DFT results

monoclinic Ni2AgCu3 (Pm)
functional: DFT-PBEsol
distance from copper to the closest atom in its first coordination shell: 2.457 Å
maximum first-shell bond length around copper: 2.690 Å

monoclinic CuC5N3H4S (P21)
functional: PBE+D3(BJ)
distance from copper to the closest atom in its first coordination shell: 1.885 Å
maximum first-shell bond length around copper: 1.987 Å

Cu3TaTe3Se (R3m)
functional: DFT-PBEsol
remark: doubtful
distance from copper to the closest atom in its first coordination shell: 2.424 Å

trigonal Cu2CdSnO4 (P-3m1)
functional: PBE+D3(BJ)
remark: doubtful
distance from copper to the closest atom in its first coordination shell: 2.036 Å
maximum first-shell bond length around copper: 2.036 Å

monoclinic Mn3NiCu2Al6 (P2/m)
functional: DFT-PBE
distance from copper to the closest atom in its first coordination shell: 2.583 Å
maximum first-shell bond length around copper: 2.821 Å

monoclinic Pt2CuAl5 (Pm)
functional: DFT (r2SCAN)
distance from copper to the closest atom in its first coordination shell: 2.590 Å
maximum first-shell bond length around copper: 3.019 Å

CuSbBr4 (P2/m)
functional: DFT (LDA)
distance from copper to the closest atom in its first coordination shell: 2.532 Å
maximum first-shell bond length around copper: 2.640 Å

Ag4CuInSn2 (Pm)
functional: DFT (r2SCAN)
distance from copper to the closest atom in its first coordination shell: 2.691 Å
maximum first-shell bond length around copper: 3.441 Å